Formula  Space group  Case  Theory  Surface energy [J/m2]
tetragonal BeLiAs  P4/nmm, No. 129  (100) surface, 3.7 Å film  PBEsol  0.66